DFT results

r2SCAN predicts that double perovskite Ca₂LuNbO₆ (temp. 600 K) has a heat-carrier mean free path (median) of 12 nm, a median vg of heat-carrying phonons of 3.2 km/s and a median relaxation time of heat-carrying phonons of 2.8 ps. r2SCAN gives ZnS (P6₃mc) (temp. 600 K) a heat-carrier mean free path (median) of 86 nm, a median vg of heat-carrying phonons of 2.4 km/s and a median relaxation time of heat-carrying phonons of 42 ps. r²SCAN+rVV10 predicts that Sr4SbAsO (I4mm) (at 600 K) has a heat-carrier mean free path (median) of 12 nm, a median vg of heat-carrying phonons of 2.4 km/s and a median relaxation time of heat-carrying phonons of 4.2 ps. r2SCAN predicts that BiGeSbO₆ (P3̄1c) (temp. 600 K) has a heat-carrier mean free path (median) of 7.6 nm, a median vg of heat-carrying phonons of 2.4 km/s and a median relaxation time of heat-carrying phonons of 4.1 ps. r²SCAN+rVV10 predicts that PdO2 (R-3m) (at 600 K) has a heat-carrier mean free path (median) of 95 nm, a median vg of heat-carrying phonons of 4.7 km/s and a median relaxation time of heat-carrying phonons of 15 ps. r2SCAN predicts that O3-type NaCrS₂ (R3̄m) (temp. 600 K) has a heat-carrier mean free path (median) of 8.4 nm, a median vg of heat-carrying phonons of 3.2 km/s and a median relaxation time of heat-carrying phonons of 2.4 ps. r2SCAN gives CaNbSi2O7 (C2) (at 300 K) a heat-carrier mean free path (median) of 14 nm, a median vg of heat-carrying phonons of 3.3 km/s and a median relaxation time of heat-carrying phonons of 3.4 ps. r²SCAN+rVV10 gives Y₂Te₃ (C2/m) (temp. 300 K) a heat-carrier mean free path (median) of 52 nm, a median vg of heat-carrying phonons of 1.7 km/s and a median relaxation time of heat-carrying phonons of 24 ps. r2SCAN gives FeSi-type PtAl (temp. 300 K) a heat-carrier mean free path (median) of 33 nm, a median vg of heat-carrying phonons of 2.1 km/s and a median relaxation time of heat-carrying phonons of 20 ps. r2SCAN gives CaGeSeO₆ (P312) (temp. 600 K) a heat-carrier mean free path (median) of 16 nm, a median vg of heat-carrying phonons of 3.8 km/s and a median relaxation time of heat-carrying phonons of 4.2 ps. r2SCAN predicts that MgNb₂S₄ (Pnnm) (temp. 600 K) has a heat-carrier mean free path (median) of 21 nm, a median vg of heat-carrying phonons of 3.5 km/s and a median relaxation time of heat-carrying phonons of 6.0 ps. r²SCAN+U predicts that BaCrAsO₆ (P312) (temp. 300 K) has a heat-carrier mean free path (median) of 19 nm, a median vg of heat-carrying phonons of 2.9 km/s and a median relaxation time of heat-carrying phonons of 8.0 ps. r2SCAN predicts that SmAlO3 (Pnma) (at 300 K) has a heat-carrier mean free path (median) of 58 nm, a median vg of heat-carrying phonons of 3.4 km/s and a median relaxation time of heat-carrying phonons of 18 ps. r²SCAN+rVV10 gives BaCuCrTe₃ (P2₁/m) (temp. 600 K) a heat-carrier mean free path (median) of 13 nm, a median vg of heat-carrying phonons of 1.7 km/s and a median relaxation time of heat-carrying phonons of 6.9 ps. r2SCAN predicts that CaLu₂O₄ (Fd3̄m) (temp. 300 K) has a heat-carrier mean free path (median) of 170 nm, a median vg of heat-carrying phonons of 2.7 km/s and a median relaxation time of heat-carrying phonons of 57 ps. r²SCAN+U gives SrFeTeO₆ (C2) (temp. 300 K) a heat-carrier mean free path (median) of 25 nm, a median vg of heat-carrying phonons of 2.9 km/s and a median relaxation time of heat-carrying phonons of 8.7 ps.